Calculations on eta-Mo$_{3}$Ni$_{3}$C with r2SCAN yield a mean Bader charge (Mo) of 0.89 e, a mean Bader charge (Ni) of -0.37 e and a mean Bader charge (C) of -1.57 e.